Simulation summary

CHGNet 0.3.0 (machine-learned potential) predicts that AlBAs$_2$ (R3m, rhombohedral) has a lowest zone-center optical phonon frequency (negative if imaginary) of 71.05 cm-1.